{"formula": "Al2Cu2Ag", "sg": "P4/mbm", "case": "neutral Al-on-Ag antisite (AlAg), 40-site supercell", "xc": "HISS", "density of states within about 0.4 eV of the Fermi level [states/eV per atom]": 0.219}
{"formula": "Mo5Si3", "sg": "C2/c", "xc": "OFR2", "density of states within about 0.4 eV of the Fermi level [states/eV per atom]": 0.676}
{"formula": "TiHf6N7", "sg": "R-3m", "case": "substitutional O on the N site (ON) (site 2 of 4), x_O = 14.3%", "xc": "r²SCAN-L", "density of states within about 0.4 eV of the Fermi level [states/eV per atom]": 0.348}
{"formula": "Pt2Nb", "sg": "Immm", "case": "substitutional Cr on the Nb site (CrNb), 1 out of 9", "xc": "DFT-HSE06", "density of states within about 0.4 eV of the Fermi level [states/eV per atom]": 0.434, "spin polarisation near the Fermi level [%]": -0.94, "largest spin moment on one atom [μB]": 3.442}
{"formula": "AgLaMg2", "sg": "F-43m", "xc": "r²SCAN+SOC", "density of states within about 0.4 eV of the Fermi level [states/eV per atom]": 0.572}
{"formula": "V2UO6", "sg": "P-31m", "case": "substitutional In on the vanadium site (In(V)), 1 out of 6", "xc": "DFT-PBEsol", "remark": "doubtful", "density of states within about 0.4 eV of the Fermi level [states/eV per atom]": 0.668, "spin polarisation near the Fermi level [%]": 87.08}
{"formula": "WTi2Hf3", "sg": "Cmmm", "xc": "HISS", "density of states within about 0.4 eV of the Fermi level [states/eV per atom]": 0.802}
{"formula": "Ti2V2GeSi", "sg": "P4mm", "case": "Mo substituting for V, 1 in 8", "xc": "DFT-r2SCAN", "density of states within about 0.4 eV of the Fermi level [states/eV per atom]": 0.535}
{"formula": "Pt3SrP", "sg": "C2/m", "case": "substitutional Pd on the Pt site (PdPt) (12-fold site), 1 out of 18", "xc": "DFT-PBEsol", "density of states within about 0.4 eV of the Fermi level [states/eV per atom]": 0.395}
{"formula": "BiAu2Sr2", "sg": "P4/mbm", "case": "substitutional Pt on the Au site (PtAu), 1 out of 12", "xc": "HISS", "density of states within about 0.4 eV of the Fermi level [states/eV per atom]": 0.417}
{"formula": "AlGa3NAs3", "sg": "Pmm2", "xc": "DFT-PBEsol", "density of states within about 0.4 eV of the Fermi level [states/eV per atom]": 0.061}
{"formula": "Pd26ZnTa9", "sg": "I4/mmm", "xc": "DFT-PBEsol", "density of states within about 0.4 eV of the Fermi level [states/eV per atom]": 0.402}
{"formula": "Ni5Pt4Mn", "sg": "P4/m", "xc": "DFT-PBEsol", "density of states within about 0.4 eV of the Fermi level [states/eV per atom]": 1.357, "spin polarisation near the Fermi level [%]": -16.53, "largest spin moment on one atom [μB]": 3.327}
{"formula": "FePt2Ni", "sg": "P4/mmm", "case": "Cu substituting for Fe, 1 in 8", "xc": "DFT-r2SCAN", "density of states within about 0.4 eV of the Fermi level [states/eV per atom]": 0.584, "spin polarisation near the Fermi level [%]": -49.17, "net spin moment of the cell [μB]": 36.91, "largest spin moment on one atom [μB]": 3.485}
{"formula": "SnInNi3Se2", "sg": "R-3m", "case": "substitutional P on the Se site (PSe), 1 out of 8", "xc": "DFT-HSE06", "density of states within about 0.4 eV of the Fermi level [states/eV per atom]": 0.312}
{"formula": "AuCu3Eu2Ge4", "sg": "C222", "xc": "DFT-PBEsol", "density of states within about 0.4 eV of the Fermi level [states/eV per atom]": 1.567, "spin polarisation near the Fermi level [%]": 80.17, "largest spin moment on one atom [μB]": 6.460, "energy of mixing from EuCu2Ge2 and EuAu2Ge2 in the I4/mmm structure [meV/atom]": 0.710}